| Crystal | Symmetry | Method | Bulk modulus [GPa] |
|---|---|---|---|
| tetragonal Fe4Ti5V | P4/mmm | r²SCAN | 177 |